compound & space group & case & theory & remark & result \\
\hline
La2YRhPd2Sn3 & - & (010) film, about 13 Å thick ({10-10} on the underlying hexagonal axes), with Lu for the outermost La & hybrid DFT (HSE06) & - & density of states within about 0.2 eV of the Fermi level 0.425 states/eV per atom \\
orthorhombic CsAlH$_{2}$(100) surface & Cmcm & 14.8 Å film & DFT (LDA) & doubtful: the gap is so narrow that the bands may be crossed or inverted & calculated band gap 0.13 eV \\
MgScPdNi & F-43m & neutral Mg vacancy, 32-atom cell & OFR2 & - & density of states within about 0.4 eV of the Fermi level 0.611 states/eV per atom \\
tetragonal Pt$_{2}$NiCu$_{3}$ & I4$_{1}$/amd & - & optPBE-vdW & doubtful: it includes the strain energy of another functional's geometry & formation energy -0.08 eV per atom \\